DFT results

formula & symmetry & method & remark & formation energy referenced to the Fm-3m phases of Rb$_{2}$NaInF$_{6}$ and K$_{2}$NaInF$_{6}$ [meV/atom] \\
\hline
InNaRbKF$_{6}$ & F-43m & PBEsol+D3 & doubtful: the cell and its end members may not have kept one structure & 0.958 \\